Relaxed structures from a DFT study of Mg on Al's site next to N on O's site in Al2O3 (R-3c)

They can include metastable forms, forms that only their symmetry keeps from distorting, and reference structures, such as a clean host or a free molecule. Many lattices were held, and may come from another functional. Learned potentials proposed many of the starting structures, and made any amorphous part.

A supercell with the defect (31 Al, 1 Mg, 1 N and 47 O atoms, charge +2), relaxed in r2SCAN:
80
Lattice="4.7596 8.2438 0 9.5191 0 0 4.7596 -2.7479 -8.6642" pbc="T T T"
Al 9.607 0.036 -8.548
Al 14.183 -0.185 -8.358
Al 11.917 4.095 -8.421
Al 16.661 4.124 -8.426
O 7.727 0.123 -7.865
O 15.294 1.262 -7.928
O 10.412 -1.346 -7.601
O 12.603 -0.131 -7.559
O 10.254 1.473 -7.572
O 12.917 2.671 -7.588
O 8.074 2.767 -7.578
O 15 3.948 -7.563
O 10.271 3.988 -7.554
O 17.362 5.612 -7.582
O 5.633 -1.434 -7.486
O 12.622 5.555 -7.501
Al 14.273 5.53 -6.756
Al 11.9 1.359 -6.722
Al 9.469 5.447 -6.702
Al 7.207 1.467 -6.628
Al 9.56 2.752 -6.26
Al 7.045 -1.491 -6.207
Al 11.882 -1.373 -6.237
Al 14.192 2.877 -6.157
O 8.748 -1.433 -5.48
O 6.429 0.114 -5.47
O 13.396 1.38 -5.452
O 6.362 2.628 -5.465
O 4.001 -1.504 -5.388
O 11.174 0.125 -5.4
O 8.609 1.381 -5.419
O 11.196 2.63 -5.394
O 8.775 4.208 -5.398
O 13.504 4.283 -5.353
O 15.703 5.498 -5.437
O 10.927 5.444 -5.34
Al 4.754 -0.011 -4.585
Al 9.518 -0.014 -4.589
Al 7.113 4.133 -4.59
Al 11.868 4.111 -4.509
Al 7.119 1.341 -4.083
Al 11.898 1.374 -4.067
Al 9.509 5.501 -4.055
Al 14.267 5.507 -4.092
O 3.302 0.01 -3.251
O 8.077 0.022 -3.252
O 5.489 1.261 -3.297
O 7.813 2.851 -3.3
O 5.688 4.124 -3.287
O 10.249 7.002 -3.26
O 14.998 6.982 -3.293
O 10.27 1.298 -3.195
O 12.6 2.874 -3.18
O 10.456 4.095 -3.154
O 7.871 5.367 -3.23
O 12.622 5.428 -3.246
Al 4.789 2.745 -2.45
Al 9.396 2.747 -2.525
Al 7.131 6.866 -2.414
Al 11.891 6.922 -2.409
Al 4.762 0.026 -1.943
Al 9.535 -0.039 -1.937
Al 7.148 4.129 -1.931
Al 12.029 4.271 -1.898
O 1.605 -0.257 -1.127
O 6.419 -0.092 -1.096
O 4.126 1.541 -1.134
O 8.879 1.492 -1.085
O 6.299 2.742 -1.109
O 8.882 3.934 -1.098
O 4.164 4.073 -1.144
O 6.465 5.564 -1.052
O 11.168 5.683 -1.108
O 8.607 6.892 -1.084
O 13.356 6.876 -1.079
Mg 2.408 1.203 -0.282
Al 9.517 5.523 -0.319
Al 7.12 1.348 -0.24
N 11.428 3.269 -0.192
Al 4.802 5.532 -0.235

A supercell with the defect (31 Al, 1 Mg, 1 N and 47 O atoms, charge +2), relaxed in HSE06:
80
Lattice="4.7596 8.2438 0 9.5191 0 0 4.7596 -2.7479 -8.6642" pbc="T T T"
Al 9.609 0.038 -8.551
Al 14.182 -0.187 -8.357
Al 11.917 4.095 -8.419
Al 16.66 4.123 -8.424
O 7.716 0.135 -7.88
O 15.308 1.251 -7.942
O 10.411 -1.345 -7.601
O 12.603 -0.131 -7.558
O 10.255 1.474 -7.572
O 12.919 2.67 -7.586
O 8.075 2.769 -7.577
O 14.999 3.947 -7.563
O 10.272 3.988 -7.553
O 17.361 5.613 -7.582
O 5.633 -1.435 -7.485
O 12.622 5.557 -7.5
Al 14.273 5.531 -6.757
Al 11.899 1.359 -6.722
Al 9.468 5.448 -6.703
Al 7.209 1.47 -6.626
Al 9.561 2.753 -6.259
Al 7.044 -1.493 -6.203
Al 11.882 -1.372 -6.235
Al 14.191 2.878 -6.154
O 8.747 -1.434 -5.479
O 6.43 0.114 -5.471
O 13.396 1.38 -5.451
O 6.362 2.627 -5.465
O 4.002 -1.504 -5.388
O 11.174 0.125 -5.4
O 8.61 1.381 -5.419
O 11.197 2.63 -5.393
O 8.775 4.208 -5.398
O 13.503 4.283 -5.352
O 15.702 5.498 -5.437
O 10.926 5.443 -5.338
Al 4.754 -0.01 -4.586
Al 9.518 -0.015 -4.591
Al 7.113 4.133 -4.591
Al 11.867 4.11 -4.506
Al 7.119 1.34 -4.08
Al 11.898 1.374 -4.065
Al 9.509 5.501 -4.054
Al 14.266 5.506 -4.09
O 8.077 0.021 -3.252
O 5.49 1.261 -3.298
O 7.812 2.85 -3.3
O 5.688 4.123 -3.287
O 10.249 7.003 -3.259
O 14.997 6.981 -3.293
O 3.302 0.011 -3.25
O 10.27 1.298 -3.194
O 12.6 2.873 -3.178
O 10.456 4.094 -3.153
O 7.87 5.367 -3.23
O 12.621 5.425 -3.244
Al 4.789 2.744 -2.453
Al 9.395 2.748 -2.526
Al 7.13 6.866 -2.414
Al 11.891 6.92 -2.409
Al 4.763 0.027 -1.942
Al 9.533 -0.04 -1.936
Al 7.148 4.13 -1.929
Al 12.03 4.269 -1.89
O 1.603 -0.259 -1.127
O 6.42 -0.093 -1.096
O 4.13 1.542 -1.135
O 8.881 1.493 -1.085
O 6.301 2.742 -1.109
O 8.881 3.934 -1.098
O 4.167 4.074 -1.145
O 6.466 5.564 -1.052
O 11.168 5.683 -1.107
O 8.606 6.893 -1.083
O 13.355 6.875 -1.078
Mg 2.409 1.204 -0.288
Al 9.516 5.522 -0.322
Al 7.119 1.348 -0.241
N 11.436 3.273 -0.18
Al 4.803 5.534 -0.236

A supercell with the defect (31 Al, 1 Mg, 1 N and 47 O atoms, charge +2), relaxed in PBEsol:
80
Lattice="4.7596 8.2438 0 9.5191 0 0 4.7596 -2.7479 -8.6642" pbc="T T T"
Al 9.602 0.035 -8.544
Al 14.183 -0.179 -8.36
Al 11.918 4.095 -8.416
Al 16.66 4.124 -8.425
O 7.718 0.128 -7.87
O 15.299 1.273 -7.931
O 10.412 -1.346 -7.601
O 12.599 -0.131 -7.561
O 10.25 1.474 -7.571
O 12.918 2.669 -7.588
O 8.075 2.769 -7.577
O 15 3.946 -7.563
O 10.272 3.988 -7.552
O 17.362 5.614 -7.583
O 5.636 -1.43 -7.492
O 12.62 5.561 -7.505
Al 14.273 5.527 -6.76
Al 11.897 1.36 -6.725
Al 9.471 5.45 -6.705
Al 7.208 1.471 -6.623
Al 9.561 2.754 -6.256
Al 7.049 -1.486 -6.212
Al 11.881 -1.373 -6.237
Al 14.194 2.873 -6.155
O 8.751 -1.432 -5.482
O 6.43 0.117 -5.471
O 13.396 1.377 -5.452
O 6.363 2.629 -5.457
O 4.002 -1.507 -5.389
O 11.176 0.126 -5.401
O 8.611 1.384 -5.413
O 11.2 2.629 -5.395
O 8.777 4.208 -5.394
O 13.503 4.286 -5.357
O 15.702 5.498 -5.437
O 10.926 5.445 -5.344
Al 4.755 -0.014 -4.588
Al 9.521 -0.012 -4.589
Al 7.114 4.135 -4.59
Al 11.869 4.112 -4.512
Al 7.119 1.341 -4.077
Al 11.903 1.373 -4.066
Al 9.51 5.498 -4.053
Al 14.266 5.508 -4.092
O 3.303 0.007 -3.25
O 8.079 0.02 -3.252
O 5.487 1.259 -3.296
O 7.811 2.853 -3.296
O 5.688 4.126 -3.286
O 10.248 7.002 -3.262
O 14.998 6.982 -3.292
O 10.274 1.293 -3.193
O 12.599 2.873 -3.179
O 10.458 4.094 -3.153
O 7.871 5.364 -3.228
O 12.62 5.425 -3.25
Al 4.79 2.746 -2.452
Al 9.401 2.744 -2.524
Al 7.131 6.863 -2.415
Al 11.89 6.918 -2.412
Al 4.76 0.027 -1.94
Al 9.531 -0.043 -1.936
Al 7.15 4.126 -1.928
Al 12.025 4.264 -1.892
O 1.599 -0.264 -1.123
O 6.418 -0.095 -1.096
O 4.12 1.543 -1.132
O 8.877 1.49 -1.089
O 6.296 2.739 -1.111
O 8.885 3.93 -1.093
O 4.166 4.071 -1.146
O 11.165 5.684 -1.11
O 8.604 6.893 -1.083
O 13.351 6.872 -1.079
O 6.468 5.561 -1.049
Mg 2.396 1.207 -0.297
Al 9.516 5.522 -0.321
Al 7.121 1.349 -0.244
N 11.43 3.28 -0.184
Al 4.802 5.532 -0.236

A supercell with the defect (31 Al, 1 Mg, 1 N and 47 O atoms, charge +2), relaxed in RPBE:
80
Lattice="4.7596 8.2438 0 9.5191 0 0 4.7596 -2.7479 -8.6642" pbc="T T T"
Al 9.602 0.033 -8.544
Al 14.183 -0.18 -8.358
Al 11.918 4.096 -8.416
Al 16.66 4.124 -8.425
O 7.727 0.12 -7.858
O 15.289 1.275 -7.919
O 10.408 -1.346 -7.6
O 12.601 -0.126 -7.56
O 10.251 1.469 -7.57
O 12.913 2.67 -7.59
O 8.072 2.77 -7.577
O 10.275 3.991 -7.552
O 15.001 3.951 -7.564
O 17.363 5.611 -7.583
O 5.632 -1.434 -7.494
O 12.622 5.559 -7.509
Al 14.273 5.527 -6.762
Al 11.897 1.361 -6.725
Al 9.47 5.449 -6.704
Al 7.208 1.47 -6.623
Al 9.561 2.754 -6.256
Al 7.05 -1.486 -6.216
Al 11.881 -1.373 -6.237
Al 14.195 2.872 -6.159
O 8.748 -1.428 -5.485
O 6.428 0.113 -5.473
O 13.401 1.377 -5.455
O 6.362 2.632 -5.46
O 3.999 -1.503 -5.389
O 11.174 0.123 -5.399
O 8.616 1.383 -5.413
O 11.198 2.632 -5.394
O 8.776 4.204 -5.393
O 13.501 4.281 -5.358
O 15.706 5.497 -5.438
O 10.931 5.446 -5.344
Al 4.756 -0.014 -4.589
Al 9.521 -0.014 -4.59
Al 7.114 4.134 -4.59
Al 11.869 4.112 -4.512
Al 7.12 1.341 -4.078
Al 11.903 1.373 -4.066
Al 9.511 5.498 -4.053
Al 14.267 5.507 -4.094
O 3.299 0.008 -3.25
O 8.077 0.022 -3.252
O 5.488 1.263 -3.297
O 7.815 2.849 -3.296
O 5.685 4.125 -3.287
O 12.622 5.43 -3.251
O 10.251 7 -3.263
O 15 6.978 -3.293
O 10.28 1.298 -3.187
O 12.598 2.869 -3.175
O 10.456 4.095 -3.15
O 7.874 5.368 -3.228
Al 4.79 2.746 -2.452
Al 9.402 2.744 -2.521
Al 7.13 6.863 -2.415
Al 11.891 6.92 -2.413
Al 4.76 0.028 -1.941
Al 9.531 -0.043 -1.937
Al 7.152 4.126 -1.928
Al 12.024 4.266 -1.895
O 1.597 -0.261 -1.124
O 6.416 -0.091 -1.096
O 4.117 1.54 -1.132
O 8.878 1.488 -1.087
O 6.3 2.739 -1.111
O 8.883 3.933 -1.093
O 4.163 4.075 -1.146
O 11.162 5.681 -1.111
O 8.608 6.895 -1.083
O 13.355 6.873 -1.079
O 6.466 5.558 -1.049
Mg 2.392 1.21 -0.302
Al 9.514 5.523 -0.321
Al 7.123 1.349 -0.244
N 11.424 3.275 -0.19
Al 4.802 5.533 -0.235
